With r2SCAN on HSE06 geometries, we obtain for a silver substitutional on tin in tetragonal rutile SnO2 (charge -1, S = 1, approximately D2h symmetry) a total net spin on silver atoms of 0.84 electrons, a total net spin on oxygen atoms of 1.14 electrons and a total net spin on tin atoms of 0.02 electrons.

Calculations on a complex of a zinc vacancy defect and a silver substitutional on zinc in wurtzite ZnO in No. 186 (-2 charge state, S = 1/2, symmetry close to Cs) with PBEsol on HSE06 geometries yield a total net spin on silver atoms of 0.34 electrons, a total net spin on oxygen atoms of 0.57 electrons and a total net spin on zinc atoms of 0.09 electrons.